formula & symmetry & functional & calculated bandgap [eV] \\
\hline
monoclinic KFeCl$_{3}$ & No. 12 & DFT-HSE06 & 3.8 \\
monoclinic K$_{2}$SrPuBr$_{6}$ & No. 14 & r²SCAN+U & 0.8 \\
orthorhombic CuInUSe$_{3}$ & No. 63 & DFT-HSE06 & 1.2 \\
tetragonal Tl$_{2}$CrCl$_{4}$ & No. 139 & DFT-HSE06 & 0.6 \\
monoclinic K$_{3}$VF$_{6}$ & No. 12 & DFT-HSE06 & 3.7 \\
Tl6TaCl12 & R-3 & r²SCAN+rVV10 & 0.0 \\
cubic NaGaCr$_{4}$S$_{8}$ & No. 216 & DFT-HSE06 & 2.2 \\
tetragonal Cs$_{2}$BaNp$_{2}$O$_{7}$ & No. 139 & DFT-HSE06 & 3.1 \\